| Crystal | Symmetry | Case | Theory | Remark | Result |
|---|---|---|---|---|---|
| S adatom on Ru(10-10) | - | - | RPBE | not checked against measurements; the program warned about an electronic state; the slab's magnetism may be an artefact | adsorption energy from the free atom (negative if bound) -5.420 eV |
| AsH$_{3}$* on m-HfO$_{2}$(001) fluorinated with 7.6 bridging F per nm² | - | coverage 0.95 per nm², intact | r2SCAN+rVV10 | one of several forms of this termination; the surface is metastable, as it has a lower form | shortest bond from adsorbate As to surface Hf 2.94 Å; largest change in As-H bond length on adsorption -0.015 Å |
| hafnium zirconate | Pc, monoclinic | point defect N$_{\mathrm{i}}$, net spin 1 μB at charge +4 and 0 μB at charge +3, in a metastable form at charge +3 | DD-r2SCAN | one charge is never the lowest (negative U); an unsure charge correction; from an extrapolated curve; such values missed their lab check | relaxation energy (charge +4, from the geometry of charge +3) 1.70 eV; Huang Rhys factor (charge +4, from the geometry of charge +3) 44 |
| Mg on the Si site at the (113) twin boundary in C54 TiSi$_{2}$ | - | one solute atom per 0.72 nm², with a the shortest axis and c the longest | RPBE | not checked against measurements | segregation energy from a substitutional site in bulk TiSi2 (negative if bound) (most stable site) -1.50 eV |
| alpha-aluminium oxide | R-3c, rhombohedral | La$_{\mathrm{Al}}$-La$_{\mathrm{Al}}$, charge +1, spin 1/2, about C1 symmetry, nucleus: O with 2 Al at 1.88 to 1.94 Å and 2 La at 2.20 to 2.41 Å, 2.16 Å from the atom with the most spin | hybrid DFT (HSE06) | - | net p spin on the atom (in its PAW sphere) 0.342 electrons |
| B diffusion along the Σ13 (510)[001] symmetric tilt grain boundary in bcc Mo | - | - | DFT (PBEsol) | the same calculation in r2SCAN missed its lab check | segregation energy from its most stable site in bulk Mo (negative if bound) -3.95 eV |
| LaCl$_{3}$ (10-10) | - | reaction La(tfac)3* → La vacancy + La(tfac)3(g) (tfac = trifluoroacetylacetonate) at a top La atom (originally bonded to 8 Cl), 1.96 nm² cell | ωB97M-V//r2SCAN+rVV10 | not checked against measurements | desorption energy of the etch product 4.63 eV |
| the reaction cyclo[CCHCH2CHCHCHCHCH]* + O* → cyclo[CCCH2CHCHCHCHCH]* + OH* on Rh(100) | - | - | harmonic transition-state theory on optB88-vdW//rev-vdW-DF2 | the same calculation in rev-vdW-DF2 missed its lab check on barriers | log10 of the forward rate constant in s⁻¹ (200 °C, per site at unit coverages) 1.4; log10 of the forward rate constant in s⁻¹ (300 °C, per site at unit coverages) 3.3; log10 of the forward rate constant in s⁻¹ (400 °C, per site at unit coverages) 4.7; log10 of the backward rate constant in s⁻¹ (300 °C, per site at unit coverages) 2.1 |
| antipolar orthorhombic (Pbca) ZrO2 with Ga on 6.25% of the cation sites and compensating vacancies on 1.56% of the O sites | - | clamped to the polar phase's (111) plane at +3% biaxial strain, in its own lowest orientation, one quasi-random Zr30Ga2O63 cell | r2SCAN+rVV10 | - | mean Bader charge of Ga 1.99 e; mean Bader charge of Zr 2.69 e; mean Bader charge of O -1.34 e |
| a-Ga-Zn-O (cation ratio Ga:Zn = 5:1) | - | O atom (bonded to 3 Ga; 2.54 Å from the defect) at an O vacancy (charge +2; the missing O was bonded to 2 Ga and 1 Zn; nearest metals Ga at 2.1 Å, Ga at 2.5 Å, Zn at 2.6 Å, Ga at 2.9 Å and Ga at 3.3 Å) | HSE06 on r2SCAN geometries | such values missed their lab check; a learned potential made the glass; includes a lasting rearrangement of the glass | quadrupole coupling C_Q of ¹⁷O 6.08 MHz |
| amorphous In-Zn oxide (In:Zn = 2:1) | - | O atom (neighbours Zn at 1.92 Å (which has 4 O), In at 2.05 Å (5 O), In at 2.07 Å (6 O); 3.07 Å from the defect) at interstitial H (charge -1; as H on metal; nearest metals In at 1.8 Å, In at 2.0 Å, Zn at 2.9 Å, Zn at 3.1 Å and In at 3.4 Å) | HSE06 ΔSCF on r2SCAN geometries | not checked against measurements; a learned potential made the glass; usually not the lowest form at this charge; without the cell's charged background, about 0.2 eV higher per unit of positive charge | core-level O 1s binding-energy shift (relative to its element's mean in the defect-free film) -0.57 eV |
| O vacancy with added H and OH near the interface of SiO2 on the polar faces of 4H-SiC | - | 0.9 Å into the amorphous SiO2 from interface 1, the Si face, (0001), of 4H-SiC against SiO2 | HISS | one site in one model; shallow levels aren't counted; a lower structure may be missing | stable charge with the Fermi level at the VBM of 4H-SiC 2 e; stable charge with the Fermi level at the CBM of 4H-SiC 0.00 e |